{"formula": "the aqueous cleavage of the Si-O bond of Si(OSiH3)F2-OSiH3 (a cluster model of SiO2) by OH⁻", "case": "no further explicit waters, etchant at 1 mol/L, associative path", "xc": "DLPNO-CCSD(T)/CBS//B3LYP-D4 plus ωB97M-V/SMD solvation", "remark": "this method missed its lab check; the change with temperature is unreliable; with so few waters the barrier may be far off", "per-bond log10 TST rate (rate in s⁻¹) for 1 M etchant at T = 80 °C": 2.5}